Relaxed structures from a DFT study of the reaction ZnEt* → Zn* + Et* (further dissociation; following ZnEt2 → ZnEt* + Et*; the grafted Zn is bonded to two O of the surface) on bare anatase TiO2(101)

They can include metastable forms and reference structures, such as a clean host or a free molecule. Learned potentials proposed many of the starting structures, and made any amorphous part.

A slab (C4H10O96Ti48Zn), relaxed in r2SCAN+rVV10 with the first 36 atoms held:
159
Lattice="11.3252 0 0 0 10.2475 0 0 0 30" pbc="T T F"
O 3.773 1.525 6
O 7.548 1.525 6
O 11.323 1.525 6
O 1.885 6.649 6
O 5.661 6.649 6
O 9.436 6.649 6
O 1.886 3.627 6.66
O 5.661 3.627 6.66
O 9.436 3.627 6.66
O 3.773 8.751 6.66
O 7.548 8.751 6.66
O 11.323 8.751 6.66
Ti 3.774 3.12 6.878
Ti 7.549 3.12 6.878
Ti 11.324 3.12 6.878
Ti 1.886 8.243 6.878
Ti 5.661 8.243 6.878
Ti 9.436 8.243 6.878
Ti 3.773 0.345 7.408
Ti 7.548 0.345 7.408
Ti 11.323 0.345 7.408
O 3.773 5.083 7.402
O 7.548 5.083 7.402
O 11.323 5.083 7.402
Ti 1.885 5.469 7.408
Ti 5.66 5.469 7.408
Ti 9.435 5.469 7.408
O 1.886 10.207 7.402
O 5.661 10.207 7.402
O 9.436 10.207 7.402
O 3.773 2.171 8.378
O 7.549 2.171 8.378
O 11.324 2.171 8.378
O 1.886 7.295 8.378
O 5.661 7.295 8.378
O 9.436 7.295 8.378
O 7.549 10.164 9.447
O 1.884 5.036 9.463
O 5.659 5.039 9.451
O 9.437 5.039 9.454
O 3.774 10.165 9.453
O 11.324 10.166 9.451
Ti 3.768 1.668 10.32
Ti 7.551 1.671 10.319
Ti 11.324 1.671 10.32
Ti 1.886 6.768 10.312
Ti 5.66 6.8 10.315
Ti 9.44 6.793 10.322
O 1.884 2.069 10.377
O 5.66 2.069 10.37
O 9.436 2.071 10.372
O 0 7.19 10.371
O 3.774 7.191 10.371
O 7.548 7.192 10.367
O 3.773 3.563 10.948
O 7.548 3.564 10.946
O 1.887 8.69 10.937
O 5.661 8.687 10.938
O 9.438 8.688 10.938
O 11.321 3.563 10.953
Ti 1.885 3.937 11.046
Ti 5.659 3.944 10.984
Ti 9.437 3.954 10.997
Ti 0.007 9.071 10.988
Ti 3.765 9.069 10.994
Ti 7.551 9.071 10.983
O 0.002 0.61 11.844
O 3.764 0.613 11.848
O 7.55 0.607 11.839
O 1.89 5.739 11.849
O 5.668 5.733 11.844
O 9.436 5.736 11.847
O 1.884 3.534 12.994
O 5.65 3.529 12.959
O 9.434 3.537 12.968
O 0 8.657 12.955
O 3.776 8.655 12.959
O 7.549 8.651 12.952
Ti 3.761 0.193 13.805
Ti 7.556 0.191 13.801
Ti 11.32 0.197 13.802
Ti 1.889 5.281 13.798
Ti 5.661 5.336 13.781
Ti 9.443 5.317 13.819
O 1.884 0.58 13.89
O 5.658 0.582 13.851
O 9.435 0.572 13.865
O 0.002 5.697 13.865
O 3.78 5.703 13.855
O 7.55 5.697 13.866
O 7.552 2.074 14.408
O 11.312 2.073 14.426
O 1.889 7.206 14.424
O 5.664 7.193 14.435
O 9.439 7.196 14.429
O 3.775 2.059 14.491
Ti 5.661 2.452 14.462
Ti 9.437 2.476 14.492
Ti 0.014 7.592 14.476
Ti 3.761 7.588 14.486
Ti 7.555 7.598 14.477
Ti 1.878 2.43 14.634
O 5.662 4.231 15.35
O 3.774 9.35 15.343
O 7.546 9.351 15.341
O 11.321 9.351 15.346
O 9.443 4.231 15.366
O 1.917 4.277 15.375
O 5.758 1.992 16.424
O 9.417 1.985 16.44
O 0.002 7.106 16.422
O 3.764 7.11 16.438
O 7.562 7.107 16.431
O 1.776 2.057 16.484
Ti 1.863 3.78 17.32
Ti 5.667 3.871 17.279
O 5.673 9.35 17.344
Ti 9.444 3.808 17.408
O 3.79 4.241 17.375
O 7.544 4.181 17.426
Ti 7.548 8.929 17.382
Ti 3.773 8.955 17.355
Ti 11.312 8.961 17.363
O 9.416 9.329 17.364
O 1.885 9.359 17.396
O 0.005 4.184 17.452
Ti 5.681 1.026 17.906
Ti 9.427 1.033 17.941
Ti 0.016 6.182 17.934
Ti 7.562 6.164 17.935
Ti 3.752 6.191 17.969
O 3.815 0.526 18.124
O 1.885 5.691 18.138
O 5.675 5.662 18.115
O 9.439 5.657 18.149
O 7.536 0.53 18.201
O 11.28 0.528 18.156
Ti 1.898 0.907 18.268
O 9.43 2.634 18.818
O 2.174 2.736 18.846
O 5.447 2.654 18.808
O 3.791 7.814 18.798
O 7.536 7.764 18.803
O 11.315 7.786 18.788
Zn 3.826 3.455 19.689
C 1.865 0.372 20.302
H 1.8 9.524 20.264
H 4.133 5.903 20.525
H 0.913 0.752 20.685
H 3.985 0.463 20.79
H 1.647 5.421 20.828
C 3.773 4.955 20.947
C 3.025 0.826 21.166
H 3.069 1.924 21.233
C 2.395 5.156 21.578
H 4.521 4.718 21.712
H 2.042 4.249 22.075
H 2.937 0.482 22.202
H 2.402 5.956 22.324

A slab (C4H10O96Ti48Zn), relaxed in r2SCAN+rVV10 with the first 36 atoms held:
159
Lattice="11.3252 0 0 0 10.2475 0 0 0 30" pbc="T T F"
O 3.773 1.525 6
O 7.548 1.525 6
O 11.323 1.525 6
O 1.885 6.649 6
O 5.661 6.649 6
O 9.436 6.649 6
O 1.886 3.627 6.66
O 5.661 3.627 6.66
O 9.436 3.627 6.66
O 3.773 8.751 6.66
O 7.548 8.751 6.66
O 11.323 8.751 6.66
Ti 3.774 3.12 6.878
Ti 7.549 3.12 6.878
Ti 11.324 3.12 6.878
Ti 1.886 8.243 6.878
Ti 5.661 8.243 6.878
Ti 9.436 8.243 6.878
Ti 3.773 0.345 7.408
Ti 7.548 0.345 7.408
Ti 11.323 0.345 7.408
O 3.773 5.083 7.402
O 7.548 5.083 7.402
O 11.323 5.083 7.402
Ti 1.885 5.469 7.408
Ti 5.66 5.469 7.408
Ti 9.435 5.469 7.408
O 1.886 10.207 7.402
O 5.661 10.207 7.402
O 9.436 10.207 7.402
O 3.773 2.171 8.378
O 7.549 2.171 8.378
O 11.324 2.171 8.378
O 1.886 7.295 8.378
O 5.661 7.295 8.378
O 9.436 7.295 8.378
O 7.548 10.164 9.448
O 1.887 5.036 9.464
O 5.66 5.039 9.454
O 9.438 5.039 9.451
O 3.773 10.165 9.451
O 11.323 10.165 9.453
Ti 0.004 1.669 10.32
Ti 3.773 1.671 10.32
Ti 7.546 1.671 10.319
Ti 1.885 6.769 10.311
Ti 5.657 6.793 10.322
Ti 9.437 6.8 10.315
O 1.887 2.069 10.377
O 5.661 2.071 10.372
O 9.437 2.069 10.37
O 3.771 7.19 10.371
O 7.548 7.192 10.367
O 11.323 7.191 10.371
O -0.001 3.563 10.948
O 7.549 3.564 10.947
O 1.885 8.69 10.938
O 5.659 8.688 10.939
O 9.436 8.687 10.939
O 3.775 3.563 10.954
Ti 1.887 3.936 11.046
Ti 9.438 3.945 10.984
Ti 5.66 3.953 10.998
Ti 0.007 9.07 10.993
Ti 3.765 9.071 10.988
Ti 7.546 9.071 10.984
O 0.008 0.613 11.848
O 3.77 0.61 11.844
O 7.547 0.607 11.84
O 1.882 5.739 11.849
O 5.661 5.736 11.848
O 9.429 5.734 11.844
O 1.887 3.534 12.994
O 5.662 3.537 12.967
O 9.447 3.529 12.959
O 3.772 8.658 12.956
O 7.548 8.652 12.953
O 11.32 8.656 12.96
Ti 0.01 0.193 13.806
Ti 3.777 0.196 13.803
Ti 7.541 0.192 13.8
Ti 1.882 5.282 13.796
Ti 5.654 5.318 13.817
Ti 9.436 5.336 13.782
O 1.888 0.58 13.89
O 5.662 0.573 13.865
O 9.439 0.582 13.852
O 3.769 5.697 13.865
O 7.547 5.698 13.865
O 11.317 5.704 13.855
O 3.785 2.074 14.426
O 7.545 2.074 14.408
O 1.883 7.206 14.424
O 5.658 7.197 14.428
O 9.433 7.193 14.435
O 11.322 2.06 14.492
Ti 5.66 2.477 14.492
Ti 9.436 2.453 14.462
Ti 0.011 7.589 14.486
Ti 3.758 7.593 14.477
Ti 7.542 7.598 14.477
Ti 1.895 2.43 14.633
O 9.435 4.231 15.349
O -0.001 9.351 15.344
O 3.775 9.351 15.347
O 7.551 9.352 15.341
O 5.655 4.231 15.365
O 1.855 4.277 15.374
O 5.68 1.985 16.441
O 9.34 1.992 16.425
O 0.007 7.111 16.438
O 3.77 7.108 16.422
O 7.532 7.109 16.43
O 1.994 2.058 16.485
Ti 1.911 3.782 17.315
Ti 9.431 3.87 17.281
O 9.424 9.351 17.345
Ti 5.654 3.808 17.408
O 3.768 4.185 17.448
O 7.553 4.181 17.426
O 11.308 4.241 17.373
Ti 7.55 8.931 17.382
Ti 3.783 8.961 17.365
Ti 11.324 8.955 17.356
O 5.68 9.33 17.366
O 1.887 9.36 17.398
Ti 5.671 1.033 17.941
Ti 9.417 1.029 17.908
Ti 3.755 6.181 17.933
Ti 7.534 6.165 17.933
Ti 0.017 6.191 17.967
O 11.282 0.525 18.128
O 1.887 5.691 18.134
O 5.658 5.657 18.149
O 9.421 5.665 18.107
O 3.816 0.529 18.158
O 7.562 0.531 18.202
Ti 1.875 0.909 18.269
O 5.666 2.635 18.819
O 1.601 2.74 18.846
O 9.654 2.657 18.808
O 3.781 7.785 18.789
O 7.561 7.764 18.803
O 11.307 7.811 18.799
Zn 11.291 3.47 19.689
C 1.885 0.372 20.305
H 1.819 9.524 20.254
H 10.728 5.856 20.565
H 2.878 0.631 20.684
H 11.12 0.768 20.776
H 1.91 5.838 20.785
C 11.243 4.967 20.953
C 0.795 0.953 21.182
H 0.927 2.037 21.311
C 1.278 5.356 21.535
H 10.575 4.609 21.746
H 1.827 4.488 21.908
H 0.8 0.538 22.196
H 1.175 6.058 22.367

A slab (C4H10O96Ti48Zn), relaxed in r2SCAN+rVV10 with the first 36 atoms held:
159
Lattice="11.3252 0 0 0 10.2475 0 0 0 30" pbc="T T F"
O 3.773 1.525 6
O 7.548 1.525 6
O 11.323 1.525 6
O 1.885 6.649 6
O 5.661 6.649 6
O 9.436 6.649 6
O 1.886 3.627 6.66
O 5.661 3.627 6.66
O 9.436 3.627 6.66
O 3.773 8.751 6.66
O 7.548 8.751 6.66
O 11.323 8.751 6.66
Ti 3.774 3.12 6.878
Ti 7.549 3.12 6.878
Ti 11.324 3.12 6.878
Ti 1.886 8.243 6.878
Ti 5.661 8.243 6.878
Ti 9.436 8.243 6.878
Ti 3.773 0.345 7.408
Ti 7.548 0.345 7.408
Ti 11.323 0.345 7.408
O 3.773 5.083 7.402
O 7.548 5.083 7.402
O 11.323 5.083 7.402
Ti 1.885 5.469 7.408
Ti 5.66 5.469 7.408
Ti 9.435 5.469 7.408
O 1.886 10.207 7.402
O 5.661 10.207 7.402
O 9.436 10.207 7.402
O 3.773 2.171 8.378
O 7.549 2.171 8.378
O 11.324 2.171 8.378
O 1.886 7.295 8.378
O 5.661 7.295 8.378
O 9.436 7.295 8.378
O 7.549 10.164 9.447
O 1.884 5.036 9.463
O 5.659 5.039 9.451
O 9.437 5.039 9.454
O 3.774 10.166 9.453
O 11.324 10.166 9.451
Ti 3.768 1.668 10.32
Ti 7.551 1.671 10.319
Ti 11.323 1.67 10.32
Ti 1.886 6.768 10.311
Ti 5.66 6.8 10.315
Ti 9.44 6.793 10.322
O 1.884 2.07 10.377
O 5.66 2.069 10.371
O 9.436 2.071 10.373
O 0.001 7.19 10.371
O 3.774 7.19 10.372
O 7.549 7.192 10.367
O 3.773 3.564 10.948
O 7.548 3.564 10.947
O 1.887 8.69 10.937
O 5.661 8.688 10.937
O 9.438 8.688 10.938
O 11.322 3.563 10.953
Ti 1.885 3.936 11.046
Ti 5.659 3.945 10.984
Ti 9.437 3.954 10.997
Ti 0.007 9.07 10.989
Ti 3.765 9.069 10.993
Ti 7.551 9.071 10.983
O 0.002 0.61 11.845
O 3.764 0.613 11.848
O 7.551 0.607 11.839
O 1.89 5.738 11.849
O 5.668 5.734 11.844
O 9.436 5.736 11.848
O 1.884 3.534 12.995
O 5.65 3.53 12.958
O 9.436 3.537 12.968
O -0.001 8.658 12.955
O 3.777 8.656 12.957
O 7.549 8.651 12.952
Ti 3.763 0.194 13.804
Ti 7.555 0.191 13.8
Ti 11.32 0.196 13.803
Ti 1.89 5.282 13.795
Ti 5.662 5.335 13.784
Ti 9.443 5.317 13.819
O 1.885 0.58 13.891
O 5.658 0.582 13.851
O 9.435 0.573 13.865
O 0.003 5.696 13.867
O 3.78 5.703 13.854
O 7.55 5.698 13.865
O 7.552 2.074 14.406
O 11.312 2.073 14.428
O 1.889 7.206 14.419
O 5.664 7.192 14.437
O 9.44 7.196 14.428
O 3.775 2.061 14.49
Ti 5.661 2.455 14.462
Ti 9.437 2.477 14.492
Ti 0.014 7.592 14.477
Ti 3.761 7.588 14.484
Ti 7.555 7.598 14.478
Ti 1.878 2.43 14.633
O 5.661 4.23 15.348
O 11.321 9.35 15.346
O 3.774 9.35 15.341
O 7.547 9.352 15.34
O 9.441 4.231 15.367
O 1.918 4.277 15.376
O 5.758 1.992 16.421
O 9.415 1.985 16.441
O 0.008 7.105 16.423
O 3.757 7.11 16.433
O 7.568 7.108 16.431
O 1.779 2.059 16.488
Ti 1.861 3.783 17.313
Ti 5.662 3.865 17.287
O 5.675 9.347 17.342
Ti 9.441 3.808 17.409
O 0.005 4.184 17.448
O 3.787 4.241 17.376
O 7.543 4.181 17.432
Ti 7.548 8.929 17.382
Ti 3.777 8.956 17.35
Ti 11.312 8.958 17.365
O 9.418 9.33 17.364
O 1.884 9.359 17.395
Ti 5.68 1.03 17.904
Ti 9.425 1.033 17.941
Ti 0.018 6.18 17.937
Ti 7.56 6.165 17.934
Ti 3.753 6.192 17.964
O 3.815 0.526 18.116
O 5.671 5.67 18.096
O 9.441 5.656 18.149
O 7.537 0.529 18.2
O 11.281 0.529 18.16
O 1.884 5.687 18.151
Ti 1.894 0.901 18.265
O 9.432 2.634 18.819
O 5.452 2.652 18.801
O 3.793 7.815 18.793
O 7.536 7.763 18.804
O 11.313 7.786 18.789
O 2.174 2.736 18.852
Zn 3.768 3.449 19.707
H 1.885 9.507 20.244
C 1.894 0.357 20.299
H 3.966 5.913 20.511
H 6.336 4.895 20.598
H 0.926 0.681 20.693
H 4.012 0.584 20.753
C 4.178 4.919 20.93
C 3.034 0.855 21.163
H 2.997 1.948 21.285
C 5.623 4.872 21.427
H 3.478 4.838 21.768
H 5.824 3.954 21.982
H 5.857 5.714 22.083
H 2.998 0.454 22.182

A slab (C4H10O96Ti48Zn), relaxed in r2SCAN+rVV10 with the first 36 atoms held:
159
Lattice="11.3252 0 0 0 10.2475 0 0 0 30" pbc="T T F"
O 3.773 1.525 6
O 7.548 1.525 6
O 11.323 1.525 6
O 1.886 6.649 6
O 5.661 6.649 6
O 9.436 6.649 6
O 1.886 3.627 6.66
O 5.661 3.627 6.66
O 9.436 3.627 6.66
O 3.773 8.751 6.66
O 7.548 8.751 6.66
O 11.323 8.751 6.66
Ti 3.774 3.12 6.878
Ti 7.549 3.12 6.878
Ti 11.324 3.12 6.878
Ti 1.886 8.243 6.878
Ti 5.661 8.243 6.878
Ti 9.436 8.243 6.878
Ti 3.773 0.345 7.408
Ti 7.548 0.345 7.408
Ti 11.323 0.345 7.408
O 3.773 5.083 7.402
O 7.548 5.083 7.402
O 11.324 5.083 7.402
Ti 1.885 5.469 7.408
Ti 5.66 5.469 7.408
Ti 9.435 5.469 7.408
O 1.886 10.207 7.402
O 5.661 10.207 7.402
O 9.436 10.207 7.402
O 3.774 2.171 8.378
O 7.549 2.171 8.378
O 11.324 2.171 8.378
O 1.886 7.295 8.378
O 5.661 7.295 8.378
O 9.436 7.295 8.378
O 7.549 10.165 9.448
O 1.884 5.036 9.463
O 5.659 5.04 9.451
O 9.437 5.039 9.454
O 3.774 10.165 9.453
O 11.324 10.166 9.45
Ti 3.768 1.669 10.32
Ti 7.551 1.672 10.319
Ti 11.324 1.671 10.32
Ti 1.887 6.769 10.311
Ti 5.66 6.801 10.315
Ti 9.441 6.794 10.322
O 1.885 2.07 10.377
O 5.661 2.07 10.37
O 9.436 2.071 10.372
O 0 7.19 10.37
O 3.774 7.191 10.371
O 7.549 7.192 10.366
O 3.773 3.564 10.949
O 7.548 3.564 10.947
O 1.887 8.69 10.938
O 5.661 8.688 10.939
O 9.438 8.688 10.939
O 11.322 3.563 10.953
Ti 1.884 3.937 11.045
Ti 5.659 3.945 10.983
Ti 9.437 3.954 10.996
Ti 0.007 9.071 10.988
Ti 3.765 9.071 10.993
Ti 7.551 9.072 10.983
O 0.002 0.61 11.844
O 3.764 0.613 11.848
O 7.55 0.607 11.84
O 1.89 5.739 11.849
O 5.668 5.734 11.844
O 9.436 5.736 11.847
O 1.885 3.535 12.994
O 5.651 3.53 12.959
O 9.436 3.537 12.968
O 0 8.658 12.955
O 3.776 8.656 12.959
O 7.549 8.651 12.952
Ti 3.762 0.192 13.805
Ti 7.555 0.192 13.8
Ti 11.321 0.196 13.803
Ti 1.89 5.281 13.797
Ti 5.663 5.337 13.781
Ti 9.444 5.317 13.819
O 1.885 0.58 13.889
O 5.658 0.583 13.852
O 9.436 0.573 13.865
O 0.002 5.697 13.865
O 3.78 5.703 13.854
O 7.55 5.697 13.865
O 7.552 2.074 14.408
O 11.313 2.073 14.427
O 1.889 7.206 14.424
O 5.664 7.192 14.435
O 9.439 7.196 14.428
O 3.776 2.06 14.491
Ti 5.66 2.454 14.462
Ti 9.437 2.476 14.492
Ti 0.013 7.592 14.476
Ti 3.761 7.586 14.486
Ti 7.555 7.599 14.477
Ti 1.877 2.431 14.632
O 5.661 4.231 15.35
O 3.774 9.35 15.343
O 7.547 9.352 15.34
O 11.321 9.351 15.346
O 9.442 4.231 15.366
O 1.916 4.277 15.374
O 5.759 1.993 16.424
O 9.418 1.984 16.44
O 0.003 7.107 16.422
O 3.764 7.109 16.437
O 7.563 7.108 16.431
O 1.78 2.057 16.485
Ti 1.864 3.779 17.317
Ti 5.666 3.87 17.28
O 5.675 9.349 17.345
Ti 9.444 3.808 17.409
O 3.789 4.24 17.375
O 7.544 4.179 17.427
Ti 7.548 8.929 17.382
Ti 3.773 8.955 17.353
Ti 11.313 8.959 17.365
O 9.417 9.329 17.365
O 1.884 9.358 17.397
O 0.005 4.184 17.451
Ti 5.681 1.026 17.905
Ti 9.427 1.033 17.94
Ti 0.018 6.18 17.932
Ti 7.562 6.164 17.933
Ti 3.753 6.191 17.968
O 3.815 0.526 18.12
O 1.885 5.691 18.137
O 5.675 5.663 18.111
O 9.439 5.655 18.148
O 7.536 0.53 18.2
O 11.281 0.528 18.159
Ti 1.896 0.907 18.269
O 9.431 2.634 18.818
O 2.17 2.736 18.847
O 5.445 2.652 18.809
O 3.791 7.814 18.797
O 7.537 7.762 18.803
O 11.315 7.784 18.789
Zn 3.819 3.453 19.692
C 1.892 0.363 20.303
H 1.91 9.513 20.255
H 4.19 5.899 20.509
H 0.913 0.666 20.69
H 4.001 0.652 20.764
H 1.691 5.516 20.815
C 3.797 4.966 20.937
C 3.013 0.898 21.169
H 2.942 1.991 21.281
C 2.427 5.218 21.566
H 4.536 4.712 21.706
H 2.036 4.325 22.059
H 2.986 0.503 22.19
H 2.464 6.016 22.314

A slab (C4H10O96Ti48Zn), relaxed in r2SCAN+rVV10 with the first 36 atoms held:
159
Lattice="11.3252 0 0 0 10.2475 0 0 0 30" pbc="T T F"
O 3.773 1.525 6
O 7.548 1.525 6
O 11.323 1.525 6
O 1.885 6.649 6
O 5.661 6.649 6
O 9.436 6.649 6
O 1.886 3.627 6.66
O 5.661 3.627 6.66
O 9.436 3.627 6.66
O 3.773 8.751 6.66
O 7.548 8.751 6.66
O 11.323 8.751 6.66
Ti 3.774 3.12 6.878
Ti 7.549 3.12 6.878
Ti 11.324 3.12 6.878
Ti 1.886 8.243 6.878
Ti 5.661 8.243 6.878
Ti 9.436 8.243 6.878
Ti 3.773 0.345 7.408
Ti 7.548 0.345 7.408
Ti 11.323 0.345 7.408
O 3.773 5.083 7.402
O 7.548 5.083 7.402
O 11.323 5.083 7.402
Ti 1.885 5.469 7.408
Ti 5.66 5.469 7.408
Ti 9.435 5.469 7.408
O 1.886 10.207 7.402
O 5.661 10.207 7.402
O 9.436 10.207 7.402
O 3.773 2.171 8.378
O 7.549 2.171 8.378
O 11.324 2.171 8.378
O 1.886 7.295 8.378
O 5.661 7.295 8.378
O 9.436 7.295 8.378
O 7.549 10.165 9.448
O 1.884 5.036 9.463
O 5.659 5.039 9.451
O 9.437 5.039 9.455
O 3.774 10.166 9.453
O 11.324 10.166 9.451
Ti 3.768 1.669 10.32
Ti 7.551 1.671 10.319
Ti 11.323 1.67 10.32
Ti 1.887 6.768 10.31
Ti 5.66 6.799 10.315
Ti 9.44 6.793 10.323
O 1.884 2.069 10.377
O 5.66 2.069 10.371
O 9.436 2.071 10.373
O 0.001 7.19 10.371
O 3.774 7.19 10.372
O 7.549 7.191 10.367
O 3.773 3.563 10.949
O 7.548 3.564 10.947
O 1.887 8.69 10.937
O 5.661 8.688 10.938
O 9.438 8.688 10.938
O 11.322 3.563 10.954
Ti 1.884 3.936 11.046
Ti 5.659 3.945 10.985
Ti 9.437 3.953 10.998
Ti 0.007 9.07 10.989
Ti 3.764 9.07 10.993
Ti 7.551 9.071 10.983
O 0.002 0.61 11.845
O 3.764 0.613 11.848
O 7.551 0.606 11.84
O 1.889 5.738 11.85
O 5.667 5.734 11.844
O 9.436 5.736 11.848
O 1.884 3.534 12.995
O 5.65 3.53 12.958
O 9.436 3.536 12.969
O 0 8.657 12.955
O 3.777 8.656 12.957
O 7.549 8.65 12.952
Ti 3.762 0.193 13.804
Ti 7.554 0.192 13.8
Ti 11.319 0.196 13.802
Ti 1.89 5.283 13.795
Ti 5.664 5.335 13.785
Ti 9.444 5.316 13.82
O 1.884 0.58 13.891
O 5.658 0.582 13.851
O 9.436 0.574 13.865
O 0.002 5.695 13.867
O 3.78 5.703 13.854
O 7.55 5.697 13.866
O 7.552 2.074 14.407
O 11.313 2.073 14.429
O 1.889 7.206 14.42
O 5.665 7.192 14.437
O 9.44 7.196 14.429
O 3.775 2.061 14.491
Ti 5.659 2.455 14.463
Ti 9.436 2.476 14.493
Ti 0.012 7.592 14.477
Ti 3.761 7.586 14.482
Ti 7.555 7.599 14.477
Ti 1.876 2.43 14.632
O 5.661 4.23 15.349
O 3.774 9.35 15.341
O 11.321 9.349 15.346
O 7.547 9.352 15.34
O 9.44 4.231 15.368
O 1.918 4.277 15.376
O 5.758 1.992 16.421
O 9.415 1.984 16.441
O 0.009 7.105 16.424
O 3.758 7.11 16.433
O 7.568 7.108 16.432
O 1.779 2.059 16.489
Ti 1.862 3.782 17.313
Ti 5.662 3.865 17.288
Ti 3.777 8.957 17.35
O 5.675 9.346 17.342
Ti 9.441 3.81 17.41
O 0.006 4.184 17.449
O 3.787 4.24 17.377
O 7.543 4.181 17.432
Ti 7.548 8.929 17.383
Ti 11.311 8.958 17.364
O 9.418 9.33 17.364
O 1.884 9.359 17.395
Ti 5.68 1.029 17.905
Ti 9.425 1.033 17.941
Ti 0.019 6.18 17.937
Ti 7.561 6.165 17.935
Ti 3.754 6.192 17.963
O 3.815 0.526 18.115
O 5.671 5.67 18.097
O 7.537 0.529 18.201
O 11.281 0.528 18.161
O 1.885 5.688 18.152
O 9.441 5.656 18.15
Ti 1.893 0.901 18.264
O 9.432 2.635 18.819
O 5.452 2.652 18.801
O 3.793 7.815 18.793
O 7.536 7.763 18.805
O 11.312 7.786 18.79
O 2.174 2.735 18.853
Zn 3.768 3.447 19.709
H 1.862 9.506 20.243
C 1.894 0.355 20.298
H 3.96 5.905 20.524
H 6.337 4.901 20.591
H 0.933 0.699 20.694
H 4.016 0.532 20.75
C 4.181 4.911 20.938
C 3.046 0.83 21.158
H 3.037 1.925 21.273
C 5.63 4.87 21.425
H 3.486 4.822 21.779
H 5.84 3.95 21.974
H 5.864 5.711 22.083
H 2.999 0.439 22.181

A slab (C4H10O96Ti48Zn), relaxed in r2SCAN+rVV10 with the first 36 atoms held:
159
Lattice="11.3252 0 0 0 10.2475 0 0 0 30" pbc="T T F"
O 3.773 1.525 6
O 7.548 1.525 6
O 11.323 1.525 6
O 1.885 6.649 6
O 5.661 6.649 6
O 9.436 6.649 6
O 1.886 3.627 6.66
O 5.661 3.627 6.66
O 9.436 3.627 6.66
O 3.773 8.751 6.66
O 7.548 8.751 6.66
O 11.323 8.751 6.66
Ti 3.774 3.12 6.878
Ti 7.549 3.12 6.878
Ti 11.324 3.12 6.878
Ti 1.886 8.243 6.878
Ti 5.661 8.243 6.878
Ti 9.436 8.243 6.878
Ti 3.773 0.345 7.408
Ti 7.548 0.345 7.408
Ti 11.323 0.345 7.408
O 3.773 5.083 7.402
O 7.548 5.083 7.402
O 11.323 5.083 7.402
Ti 1.885 5.469 7.408
Ti 5.66 5.469 7.408
Ti 9.435 5.469 7.408
O 1.886 10.207 7.402
O 5.661 10.207 7.402
O 9.436 10.207 7.402
O 3.773 2.171 8.378
O 7.549 2.171 8.378
O 11.324 2.171 8.378
O 1.886 7.295 8.378
O 5.661 7.295 8.378
O 9.436 7.295 8.378
O 7.549 10.165 9.448
O 1.884 5.036 9.464
O 5.659 5.04 9.451
O 9.437 5.039 9.455
O 3.774 10.166 9.453
O 11.324 10.166 9.451
Ti 3.768 1.669 10.32
Ti 7.551 1.672 10.319
Ti 11.323 1.671 10.32
Ti 1.886 6.769 10.311
Ti 5.66 6.799 10.315
Ti 9.44 6.794 10.322
O 1.884 2.07 10.377
O 5.66 2.07 10.371
O 9.436 2.071 10.373
O 0.001 7.19 10.371
O 3.774 7.19 10.372
O 7.549 7.192 10.367
O 3.773 3.564 10.95
O 7.548 3.564 10.948
O 1.887 8.69 10.938
O 5.661 8.688 10.938
O 9.437 8.688 10.939
O 11.322 3.563 10.954
Ti 1.884 3.937 11.046
Ti 5.659 3.945 10.985
Ti 9.437 3.954 10.998
Ti 0.007 9.071 10.989
Ti 3.765 9.07 10.993
Ti 7.551 9.072 10.983
O 0.002 0.61 11.844
O 3.764 0.613 11.848
O 7.55 0.607 11.84
O 1.889 5.739 11.85
O 5.668 5.734 11.845
O 9.436 5.736 11.848
O 1.884 3.535 12.996
O 5.65 3.53 12.959
O 9.435 3.537 12.969
O -0.001 8.658 12.956
O 3.777 8.657 12.958
O 7.549 8.652 12.953
Ti 3.763 0.194 13.804
Ti 7.555 0.192 13.801
Ti 11.32 0.197 13.803
Ti 1.889 5.283 13.796
Ti 5.662 5.336 13.784
Ti 9.443 5.317 13.819
O 1.884 0.581 13.891
O 5.658 0.583 13.852
O 9.435 0.573 13.866
O 0.002 5.696 13.867
O 3.779 5.704 13.854
O 7.55 5.697 13.866
O 7.552 2.074 14.408
O 11.312 2.074 14.428
O 1.888 7.207 14.42
O 5.664 7.193 14.437
O 9.439 7.197 14.429
O 3.775 2.061 14.491
Ti 5.661 2.455 14.463
Ti 9.437 2.477 14.493
Ti 0.013 7.593 14.478
Ti 3.761 7.588 14.484
Ti 7.555 7.599 14.478
Ti 1.877 2.431 14.632
O 5.66 4.231 15.35
O 3.775 9.351 15.341
O 7.546 9.352 15.341
O 11.321 9.351 15.346
O 9.441 4.231 15.367
O 1.918 4.279 15.376
O 5.759 1.994 16.422
O 9.416 1.985 16.442
O 0.007 7.106 16.424
O 3.758 7.111 16.433
O 7.567 7.109 16.432
O 1.777 2.06 16.485
Ti 1.861 3.781 17.313
Ti 5.664 3.868 17.286
O 5.675 9.348 17.344
Ti 9.442 3.81 17.41
O 3.786 4.24 17.38
O 7.542 4.183 17.431
Ti 7.548 8.931 17.383
Ti 3.776 8.959 17.35
Ti 11.31 8.96 17.365
O 9.417 9.331 17.363
O 1.884 9.361 17.395
O 0.006 4.185 17.45
Ti 5.68 1.031 17.906
Ti 9.425 1.035 17.943
Ti 0.019 6.181 17.937
Ti 7.561 6.166 17.936
Ti 3.752 6.195 17.965
O 3.815 0.53 18.111
O 5.67 5.671 18.1
O 7.537 0.53 18.202
O 11.28 0.529 18.164
O 1.884 5.689 18.151
O 9.44 5.657 18.151
Ti 1.894 0.9 18.267
O 9.431 2.637 18.819
O 5.454 2.655 18.803
O 3.793 7.818 18.794
O 7.536 7.765 18.805
O 11.314 7.787 18.79
O 2.174 2.733 18.852
Zn 3.778 3.453 19.696
C 1.883 0.351 20.298
H 1.707 9.515 20.263
H 3.819 5.903 20.55
H 6.257 5.1 20.635
H 4.006 0.194 20.735
H 0.984 0.824 20.707
C 4.105 4.919 20.949
C 3.109 0.68 21.125
H 3.299 1.765 21.164
C 5.547 4.968 21.455
H 3.408 4.766 21.779
H 5.825 4.044 21.965
H 3.004 0.374 22.171
H 5.705 5.794 22.154
